DFT results

- Pt3La4Si (No. 25): r²SCAN number of electrons in occupied 5d states per La atom 2.1, barycentre of the filled part of the La 5d band referenced to the Fermi energy -2.48 eV, number of electrons in occupied 4f states per La atom 0.2, barycentre of the filled part of the La 4f band referenced to the Fermi energy -2.15 eV, number of electrons in occupied 5d states per Pt atom 8.9, barycentre of the filled part of the Pt 5d band referenced to the Fermi energy -3.43 eV
- PdTi3C2 (No. 194): r²SCAN plasma frequency 3.56 eV, rms band velocity at the Fermi level 2.78 ×10⁵ m/s, bulk resistivity × electron mean free path 11.8 ×10⁻¹⁶ Ω m², minimum plasma frequency 3.25 eV, ω_p,max 3.70 eV, product of resistivity and electron mean free path along the most favourable axis 11.1 ×10⁻¹⁶ Ω m²
- Al4FeLa (No. 51): r²SCAN magnetic moment per atom 0.00 Bohr magnetons per atom
- CoMoNb2 (No. 123): r²SCAN unscreened Drude plasma energy 5.38 eV, lowest bare plasma energy over all polarisations 5.17 eV, position of the lowest plasmon resonance 14.43 eV, solar absorptance of an opaque sample 37 %, visible light transmittance of a 10 nm film 11 %, hyperbolic bandwidth 0.00 eV
- Al3Zn9Mo2 (No. 164): r²SCAN average Bader charge of Mo -1.15 e, average Bader charge of Zn -0.08 e, average Bader charge of Al 1.02 e
- Ni5TiSi (No. 123): r²SCAN density of states at the Fermi energy 0.19 per eV per atom
- BiZrY (No. 129): r2SCAN+rVV10 λ_dip (reflectance) 610 nm, R_min at the reflectivity dip 38 %
- Sn3NiBa (No. 31), Sn-119 Mossbauer data: r²SCAN average isomer shift relative to CaSnO3 or SnO2 2.27 mm/s
- CdRh3Lu2 (No. 164): r²SCAN shortest Lu–Rh distance 2.78 Å, shortest Rh–Cd distance 2.81 Å
- Ga2Pd3Y (No. 191): r²SCAN resistivity × MFP, worst axis 17.1 ×10⁻¹⁶ Ω m²
- GaAgCa2N (No. 11): r²SCAN EFG V_zz (N) 3.22 ×10²¹ V/m², η of the EFG at N 0.05, magnitude of C_Q(N) 1.59 MHz, highest zero-field quadrupole resonance frequency of the N nuclei 1.21 MHz
- BaCoCm2O5 (No. 71): r2SCAN+U average electron effective mass 0.94 mₑ
- Y6Ir5Au (Immm): r²SCAN Fermi-level DOS including spin-orbit effects 0.43 per eV per atom
- Y3Mg2In4 (C2/m): r²SCAN G 41.5 GPa, Young's modulus of elasticity 101 GPa, transverse contraction ratio 0.22, density 5.69 g/cc, hydrostatic bulk modulus 58.8 GPa, A^U 0.34
- Au2Sr2Sb (No. 71): r2SCAN+rVV10 E_form -0.85 eV/atom
- AcPdP (P-6m2): r²SCAN atomic volume 22.9 Å3/atom
- AlGa2Ta5 (No. 140): r²SCAN colour parameter L* 76, color coordinate a* 2, CIELAB b* 0.00, colour coordinate C* (CIELAB) 2
- K3ErV2O8 (P-3m1): r²SCAN G 27.8 GPa, Young's modulus of elasticity 70.5 GPa, transverse contraction ratio 0.27, density 3.79 g/cc, hydrostatic bulk modulus 49.4 GPa, A^U 1.9
- La3CTe (No. 62): r2SCAN+rVV10 EFG V_zz (C) -0.78 ×10²¹ V/m², η of the EFG at C 0.56, EFG V_zz (Te) -9.41 ×10²¹ V/m², η of the EFG at Te 0.62
- C15 YFe2 (Fd-3m): r²SCAN optical dielectric constant (real part, 633 nm) -4.2, imaginary relative permittivity (2nk) at 633 nm 25
- CoTi2As (No. 11): r²SCAN number of electrons in occupied 3d states per Ti atom 2.9, barycentre of the filled part of the Ti 3d band referenced to the Fermi energy -1.92 eV, number of electrons in occupied 3d states per Co atom 7.9, barycentre of the filled part of the Co 3d band referenced to the Fermi energy -2.07 eV, number of electrons in occupied 4s states per As atom 1.6, barycentre of the filled part of the As 4s band referenced to the Fermi energy -12.22 eV
- Ag4Mg3Sc (No. 123): r²SCAN E_form -0.22 eV/atom
- VLi2KCl6 (No. 148): r2SCAN+U+rVV10 shifted to the HSE06 gap direct absorption edge (α = 1 μm⁻¹) 3.13 eV, computed absorption onset energy minus bandgap 0.16 eV, direct absorption edge (α = 10 μm⁻¹) 5.73 eV, direct absorption coefficient at 589 nm 0.00 per μm, maximum theoretical PV efficiency for a 0.5-micrometer-thick absorber (direct absorption only) 1.2 %
- Ga4CuPd3Ba2 (No. 115): r²SCAN shortest Cu–Ga distance 2.53 Å, shortest Pd–Ga distance 2.53 Å, shortest Ba–Pd distance 3.41 Å